First-principles data

| Formula | Space group | System | Method | Remark | Formation energy [eV] |
|---|---|---|---|---|---|
| Ag14InSn | P4/mmm | neutral Ag vacancy (site 1 of 5), 32-atom cell, from the pure elements | r2SCAN meta-GGA | - | 0.86 |
| Ba<sub>3</sub>Se<sub>2</sub>Po | P-3m1, #164 | neutral antisite Se on the Po sublattice, 24-atom supercell, elemental reference states | OFR2 | doubtful: it includes the strain energy of another functional's geometry | -0.96 |
| Sn<sub>4</sub>InNi<sub>2</sub>Y<sub>4</sub> | P-1, #2 | neutral Y vacancy (16-fold site), 33-atom supercell, elemental reference states | r2SCAN+rVV10 | - | 3.40 |
| MoGeSi | P4/nmm, #129 | neutral antisite Ge on the Si sublattice, 24-atom supercell, elemental reference states | DFT-LDA | doubtful: it includes the strain energy of another functional's geometry | 0.63 |